[r2SCAN ΔSCF on r2SCAN+rVV10 geometries] clean Cu(111), C atom (bonded to 2 H, O and C; one of 2 alike) of intact adsorbed ethylene glycol, coverage 1.14 per nm² (remark: not checked against measurements): core-level C 1s binding-energy shift (relative to C bonded to 2 H, O and C in gaseous glycol, a mean over 2 such atoms, after adding the adsorbate-free surface's work function) = -1.40 eV, initial-state part of the C 1s shift (relative to C bonded to 2 H, O and C in gaseous glycol, a mean over 2 such atoms, after adding the adsorbate-free surface's work function) = 1.01 eV, final-state (screening) part of the C 1s shift (relative to C bonded to 2 H, O and C in gaseous glycol, a mean over 2 such atoms, after adding the adsorbate-free surface's work function) = -2.41 eV
[HSE06] near-interface N vacancy in Si₃N₄/GaN(1-100), 1.3 Å into the amorphous Si3N4 from interface 2, at a site bonded to 3 Si (remark: one site in one model; a metastable level; the defect moves or rebonds away from this site; not converged with the cell's size; this method missed its lab check): +3/+2 trap level above the GaN valence band edge = 1.96 eV, E_CBM(GaN) − ε(+3/+2) = 1.25 eV, (+3/+2) charge transition level above the VBM of amorphous Si₃N₄ = 0.96 eV, EC − Et (+3/+2, a-Si₃N₄) = 3.48 eV, +2/+1 trap level above the GaN valence band edge = 1.86 eV, E_CBM(GaN) − ε(+2/+1) = 1.35 eV
[r2SCAN+rVV10] freestanding (101)-oriented tetragonal Hf₀.₅Zr₀.₅O₂ (P42/nmc) thin film with a thickness of 2 cation layers, indexed on a 3.6 × 3.6 × 5.2 Å cell, Hf and Zr in alternate planes, with 4 × (O replaced by 2 F) on each face per 45 Å² cell (remark: not checked against measurements; the film left that phase as it relaxed, and what it became depends on the search): avg. O bond length (O CN = 3, higher-E_vac side) = 2.09 angstrom, ⟨q_Bader⟩ of O bound to 3 cations at the higher-E_vac surface = -1.30 e
[GGA-PBEsol] bare TiO₂(101) (anatase), band of the Mo-O stretch of O bonded to Mo and two Ti (one mode per cell) at the reacting site after the step MoO2Cl2 → MoO2Cl* + Cl*, 1.2 nm² cell (remark: not checked against measurements; the product may have lower forms): IIR per cell (E ⊥ surface) = 53 km/mol
[r2SCAN with HSE06 band edges] CaF2 (Fm-3m), Se on F's site (remark: an unsure finite-size correction; the carriers may be the host's own; a charge may not be stable; the host's gap may be too narrow; this method missed its lab check): (5+/3+) charge transition level above the VBM = 1.38 eV, (5+/3+) charge transition level below the CBM = 8.06 eV
[r²SCAN] amorphous In-Ga-Zn oxide (In:Ga:Zn = 3:2:1), Ga atom (bonded to 4 O; 3.89 Å from the defect) at interstitial H (charge +1; as a hydroxyl; nearest metals Ga at 2.5 Å, In at 2.7 Å, Zn at 2.8 Å, Ga at 3.1 Å and In at 3.1 Å) (remark: such values missed their lab check; a learned potential made the glass; includes a lasting rearrangement of the glass): C_Q(⁷¹Ga) = 16.0 MHz, ηQ = 0.02
[DD-PBE0 on HSE06 geometries] cubic boron nitride, complex formed by S replacing N and C replacing N, charge +1, spin 1/2, about Cs symmetry, nucleus: C with 4 B at 1.57 to 1.70 Å, part of the defect and with the most spin: ¹³C isotropic hyperfine parameter a_iso = 16.4 MHz, anisotropic ¹³C HFC A_aniso (A∥ = A_iso + 2A_aniso) = 41.8 MHz, N↑ − N↓ in the atom's Voronoi cell = 0.353 electrons
[HSE06] α-alumina, complex formed by Zr replacing Al and Si replacing Al, charge -1, spin 1/2, about C1 symmetry, nucleus: Zr with 6 O at 2.10 to 2.23 Å, part of the defect and with the most spin (remark: hardly checked against measurements for such a metal; this charge is never the stable one; much of the isotropic part may be the PAW potential's error; the isotropic part is numerically unsure by about 3 MHz; the orbital term is left out, and may be large; the isotropic part lacks core polarization): a_iso(⁹¹Zr) = 111 MHz
[r²SCAN] InGaZnO₄ (IGZO) (P2/m), complex formed by N replacing O and Li replacing Zn, with its cations ordered, on the O site with 2 Ga + 2 Zn neighbours at a mean 2.03 Å, net spin 0 μB at charge 0 and 1 μB at charge -1, in a metastable form at charge 0 (remark: one charge is never the lowest (negative U); a lower electronic state was found; one charge would lose its carrier to a band; such energies were too low in their lab check): vertical optical emission energy, conduction band to defect, charge 0 before capture = 1.59 eV, vertical optical transition energy for hole ionization at q = 0 = 0.20 eV
[HISS] Si dangling bond (backed by two Si and one O) with added O near the interface of HfO2/SiO2 on Si(001), 0.5 Å into the Si from interface 4, the lower (001) face of Si against SiO2 (remark: one site in one model; the site was built around H, so may be tight; a lower structure may be missing; not checked against measurements): binding energy with respect to atomic O (positive = exothermic binding), q = 0 → 0 = 5.18 eV
[r2SCAN ΔSCF on r2SCAN+rVV10 geometries] clean monoclinic HfO₂(001) surface, Cl atom (bonded to O of the surface) of reacted Cl2 (split into Cl (on Hf) and Cl (on O)), coverage 0.95 per nm² (remark: not checked against measurements; the surface is metastable, as it has a lower form; other products may be lower): initial-state Cl 2p3/2 CLS vs Cl bonded to Cl in Cl₂(g) = 0.60 eV
[r2SCAN+rVV10 on rev-vdW-DF2 geometries] clean Ni(111), ordered monolayer of the amine C4H11N (R-NH2 → RNH2*, R = butyl), 4.81 molecules per nm², 1 per cell (remark: not checked against measurements; uncertain by about 0.2 μB): FM slab spin moment difference, coated minus uncoated = -0.3 μB per molecule
[r2SCAN+rVV10] TiN(100) (clean surface), surface Ti atom (bonded to 5 N, and to C of the adsorbate; 0.1 Å below the adsorbate-free surface's top heavy atom; one of 4 alike) beside reacted CF (split into C (on N and Ti) and F (on Ti)), coverage 0.86 per nm² (remark: other products may be lower): smallest bonded Ti–N distance = 2.06 angstrom, d_max(Ti–N) = 2.17 angstrom, d(Ti–C_ads) = 2.44 angstrom
[RPBE//rev-vdW-DF2] reaction Al(Me-amd)Cl* → Al(Me-amd)* + Cl* on Al/Cu-terminated η2-CuAl(001) (axes b < c < a), Me-amd: N,N'-dimethylacetamidinate (remark: this method puts whole depositions too far uphill): reaction energy E_rxn, non-interacting separate adsorbates = 0.86 eV
[rev-vdW-DF2] SiH₂Br₂* → SiH₂Br* + Br* on Mo(111) (remark: it probably has a faster way to split; the saddle is mainly another motion than the bond's breaking; further bonds break past the saddle): bromine-silicon distance in the activated complex (bond being broken) = 2.28 angstrom, ν_imag of the transition state (magnitude, slab frozen) = 118 1/cm, net Bader charge of the adsorbate at the transition state = -0.17 e, ΔE_ZPE‡ for the forward reaction = -0.03 eV
[rev-vdW-DF2] bare Rh(111), band of the symmetric Rh-Si stretch of SiH bonded to three Rh (one mode per cell) at the reacting site after the step SiH2Cl* → SiH2* + Cl* (earlier: SiH2Cl2 dissociates at its bond to Cl), 1.0 nm² cell (remark: the product may have lower forms): ⟨d⟩ of the stretching bonds = 2.302 angstrom